DFT results

Formula, Case, Functional, Remark, Result
"bare θ-TaN(0001), ending in Ta", "O atom (in C3H7O; bonded to C, and to 3 Ta of the surface) of reacted iPrOH (split into C3H7O (on Ta) and H (on Ta)), coverage 1.12 per nm²", r²SCAN+rVV10, "the surface is metastable, as it has a lower form; other products may be lower", bond length O-C 1.50 Å; shortest bond length O-Ta (to the surface) 2.17 Å; longest bond length O-Ta (to the surface) 2.19 Å; height above the adsorbate-free surface's top heavy atom 1.3 Å
"hydroxylated wurtzite ZnO(10-10), with 3.0 terminal OH, 3.0 bridging OH and 3.0 H2O per nm²", "O atom (in C5HF6O2; bonded to C, and to Zn of the surface) of reacted hexafluoroacetylacetone (enol) (split into C5HF6O2 (on Zn) and H (on O)), coverage 0.75 per nm²", r²SCAN+rVV10, other products may be lower, bond length O-C 1.26 Å; bond length O-Zn (to the surface) 2.19 Å; height above the adsorbate-free surface's top heavy atom 0.2 Å
"Si(100)-(2×1), with one H on each dimer atom", "O atom (in C5H7CuO2; bonded to C and Cu; one of 2 alike) of the adsorbed product of the step Si-H* + Cu(acac)2 → Si-Cu(acac)* + Hacac, coverage 0.85 per nm²", r²SCAN+rVV10, the product may have lower forms, bond length O-C 1.27 Å; bond length O-Cu 1.93 Å; height above the adsorbate-free surface's top heavy atom 2.0 Å
"hydroxylated α-Al2O3(0001), with 15.3 bridging OH per nm²", "O atom (bonded to C and Ti; accepting 2 H bonds from O; one of 4 alike) of intact adsorbed Ti(OMe)4, coverage 0.73 per nm²", r²SCAN+rVV10, -, bond length O-C 1.41 Å; bond length O-Ti 1.84 Å; shortest hydrogen-bond length from H to its acceptor (accepted from O) 1.98 Å; height above the adsorbate-free surface's top heavy atom 2.4 Å